compound; case; method; remark; highest spin magnetic moment among all atomic sites [Bohr magnetons]
beta-BiO₄Ta; carbon atom occupying an oxygen lattice site (CO) (site 2 of 8), 3.12% C-doped; DFT-HSE06; doubtful: two programs disagree under PBEsol; 1.147